[PBE+D3(BJ)] InGa3Se4 (Cm), under uniaxial strain of +2.25% in the [100] direction: longest distance from In to its first shell of neighbours = 2.634 Å, mean transverse strain = -0.253 %